zinc blende Al0.67Sc0.33N with B on 16.7% of the cation sites, stress-free, one quasi-random Al24Sc16B8N48 cell; r²SCAN+rVV10; cell volume divided by the number of cation sites: 22.13 Å3
hydrolysis of the Ge–Si bond in the SiGe cluster model GeH(GeH₃)(SiH₃)-SiH₃ by H2O in aqueous solution, +3 explicit H2O, pure H2O, direct, no adduct; r²SCAN-D4/SMD//B3LYP-D4 (remark: this method missed its lab check; in ωB97M-V/SMD it lies below a neighboring minimum, so is no barrier from that side); Gibbs free energy change from the isolated reactants to the second transition state (involving 2 H transfers) at 25 °C: 182.3 kJ/mol